Calculated properties

r2SCAN+D3(BJ) predicts that ZrHfSTeSe₂ (Pm) ((100) in-plane biaxial strain of -2.25%, no out-of-plane cell relaxation) has a density of states within about 0.2 eV of the Fermi level of 0.094 states/eV per atom, an energy relative to the unstrained cell of 12.01 meV/atom and a mean in-plane stress, positive in tension of -3.206 GPa.